Simulation summary

Cu-doped ZnSe (F-43m, 6.9×10²⁰ cm⁻³, 3.12% of Zn sites substituted), regularly spaced neutral dopants, constrained to the pristine r2SCAN cell, no SO coupling by TASK on r2SCAN geometries (remark: not checked against measurements; its carriers are neither clearly free nor bound; the valence band edge is ill-defined) → mean energy of the majority-spin Cu d level in the valence band relative to the VBM -0.22 eV, bottom of the majority-spin Cu d level in the valence band (above the valence band edge) -0.53 eV, highest energy of the majority-spin Cu d-derived level in the valence band, above the VBM -0.08 eV, majority-spin Cu d-level occupancy in the VB 100 %, share on Cu of the majority-spin Cu d level in the valence band 33 %